First-principles data

| Crystal | Symmetry | Method | Remark | Energy of mixing ΔE_mix (reference states: SnO2 and TiO2, both in space group P42/mnm) [meV per atom] |
|---|---|---|---|---|
| TiSnO4 | I41md, tetragonal | revTPSS | doubtful: it includes the strain energy of another functional's geometry | 40.91 |